DFT results

Task: estimate the r²SCAN result for the (110) face of tetragonal Li4Mg4Sr in I4/mmm.
Answer: E_surf 0.5 J/m^2

Q: What does r²SCAN give for the (0001) face of δ-Al3Pd2?
A: The E_surf is 1.6 J/m^2.

Task: estimate the r²SCAN result for the (105) face of tetragonal Pd2RuZr2 in I4/mmm.
Answer: E_surf 1.9 J/m^2

Q: What does r2SCAN+rVV10 give for the (100) face of monoclinic F6Ge2O2W in Pc (remark: perhaps lowered by a distortion)?
A: The E_surf is 0.5 J/m^2.

Task: estimate the r2SCAN+rVV10 result for the (0001) face of rhombohedral AsMgTl in R-3m.
Answer: E_surf 0.2 J/m^2

Q: What does r²SCAN give for the (01-12) face of rhombohedral Ge15MnRu15Zn in R3?
A: The E_surf is 1.9 J/m^2.

Task: estimate the r²SCAN result for the (100) surface of C15 NbCo2 in Fd-3m.
Answer: E_surf 2.9 J/m^2

Q: What does r²SCAN give for the (001) face of tetragonal Ca2SnTe3 in I4/mmm?
A: The E_surf is 0.3 J/m^2.

Q: What does r²SCAN give for the (110) surface of YHfIr2 in Fm-3m?
A: The E_surf is 1.2 J/m^2.

Q: What does r²SCAN give for the (221) face of orthorhombic Se5Si2Tl2 in Cmcm (remark: perhaps lowered by a distortion)?
A: The E_surf is 0.1 J/m^2.

Task: estimate the r²SCAN result for the (101) face of tetragonal NbTa in P4/nmm.
Answer: E_surf 2.6 J/m^2

Task: estimate the r²SCAN result for the (100) face of orthorhombic CoSSb in Pbca (nonmagnetic calculation).
Answer: E_surf 1.1 J/m^2

Task: estimate the r2SCAN+rVV10 result for the (001) face of triclinic Br18Cs6GaPb5 in P-1.
Answer: E_surf 0.2 J/m^2

Task: estimate the r²SCAN result for the (310) surface of RaTaO3 in Pm-3m.
Answer: E_surf 1.2 J/m^2

Task: estimate the r²SCAN result for the (01-11) surface of ReAu5Bi3Sb3As6 in P-3.
Answer: E_surf 0.5 J/m^2

Task: estimate the r²SCAN result for the (101) face of monoclinic Ag9Li3Te2 in P2_1/m.
Answer: E_surf 0.7 J/m^2